Calculated properties

formula & space group & system & method & remark & result \\
\hline
BCl$_3$ adsorbed on bare Ti-terminated TiN(111) & - & intact molecule, surface coverage 1.08 nm^-2 & r2SCAN+rVV10 & the slab's magnetism is unchecked; the slab's magnetism is probably much exaggerated; at best metastable, as a reacted form is lower in r2SCAN+rVV10 & energy cost of deforming the surface to its adsorbed geometry 0.06 eV; adsorbate contribution to the deformation energy 1.95 eV; E$_{int}$ between the deformed adsorbate and surface -5.08 eV; non-local van der Waals contribution to the adsorption energy -0.43 eV; zero-point energy change upon adsorption (ΔZPE) -0.01 eV; largest harmonic wavenumber of the adsorbed species 580 cm⁻¹ \\
wurtzite AlN alloyed with La at 16.7% of the cation sites & - & (0001)-oriented film at +1% biaxial strain, single Al$_{40}$La$_8$N$_{48}$ special quasirandom structure & r2SCAN+rVV10 & - & mean net Bader charge of Al 2.48 e; mean net Bader charge of La 1.82 e; mean net Bader charge of N -2.37 e \\
gas-phase reaction Ag(NEt2) → AgH + EtN=CHMe & - & - & transition-state theory on CCSD(T)//PBE0-D3(BJ) & not checked against measurements & decadic logarithm of k∞ in s⁻¹ at a temperature of 200 °C -3.7; decadic logarithm of k∞ in s⁻¹ at a temperature of 300 °C -0.7; decadic logarithm of k∞ in s⁻¹ at a temperature of 400 °C 1.5 \\
the gas-phase reaction BMe2(OiPr) → BMe2 + OiPr & - & - & CCSD(T)//PBE0-D3(BJ) & not checked against measurements & bond dissociation enthalpy (BDE) at 298 K 581.3 kJ/mol \\
V_O defect in amorphous InGaZnO$_4$ generated with a cooling rate of 270 K/ps & - & model 8 (168 atoms/cell) & HISS & a learned potential made the glass; not checked against measurements; corrected for the glass's own relaxation & CTL (+2/0) depth from the CBM, most stable site at each charge 0.15 eV \\
the reaction Ni(CO)4* → Ni(CO)3* + CO* on Ni/Si-terminated NiSi(111) precovered with 2.6 H per nm² & - & 1.16 nm² cell & rev-vdW-DF2 & this method missed its lab check on clean surfaces' barriers; only an estimate, as no saddle converged; the clean surface's value is doubtful & transition-state energy relative to that on the clean surface, both referenced to the gas phase 0.11 eV \\
diamond cubic Si & - & substitutional Sc impurity (ScSi), BTE-RTA, T = 300 K, off-centre Sc with q = +1, n$_{def}$ = 1 × 10^20 cm^-3, phonon–electron scattering omitted & r2SCAN + T-matrix and Boltzmann transport & this method missed its lab check on dopants that give free carriers; rough, as its electronic state depends on the k-points; rough, as an atom is too loosely held to be harmonic; sensitive to a small gap between the defect's levels & cut-off frequency below which phonon modes account for 50% of the lattice heat conduction 1.3 THz; phonon mean free path at 50% cumulative thermal conductivity 850 nm \\
Ni & Fm-3m & adsorbed atomic S on the (111) surface, unreconstructed, with the A step (close-packed, with a square microfacet), on the vicinal (557) surface with terraces 12.0 Å wide, one S per 7.3 Å of step, with S in the terrace's middle, in an hcp hollow, bonded to 3 Ni of the terrace & RPBE on rescaled PBEsol geometries & not checked against measurements & E − E(most stable terrace site) 0.08 eV \\
AlH(CH$_3$)$_2$* → AlH(CH$_3$)* + CH$_3$* reaction on aluminum-terminated γ-TiAl(110) & - & - & r2SCAN+rVV10//rev-vdW-DF2 & the same calculation in rev-vdW-DF2 missed its lab check; only an estimate, as no saddle converged; the slab's lower magnetic state isn't used & E$_a$ from the adsorbed reactant 0.34 eV; apparent activation barrier, referenced to the gas-phase reactant -1.47 eV \\
rs-Al$_{0.75}$Sc$_{0.25}$N with 8.33 cation% In & - & unstressed, disorder represented by a single Al$_{32}$Sc$_{12}$In$_4$N$_{48}$ quasirandom cell & LDA & not checked against measurements & lattice parameter a 4.193 Å \\
In-Ga-Zn oxide (amorphous, 2:2:1 metal atomic ratio) & - & O atom (bonded to 4 In; 3.34 Å from the defect) at interstitial H (charge -1; as H on metal; nearest metals Zn at 1.6 Å, In at 2.1 Å, Ga at 2.7 Å, In at 2.8 Å and In at 3.3 Å) & LAK on r2SCAN geometries & such values missed their lab check; a learned potential made the glass; usually not the lowest form at this charge; includes a lasting rearrangement of the glass & C_Q (e²qQ/h) of ¹⁷O -2.40 MHz \\
hydrogen interstitial defect in a-In-Ga-O, In/Ga = 1/5 & - & - & HSE06 (relaxed in HSE06) + transition-state theory with r2SCAN prefactors & a learned potential made the glass; the activation energy is too high, to judge by measurements & standard deviation over samples of the activation energy of the defect's diffusivity at charge +1, 100 to 400 °C 0.15 eV \\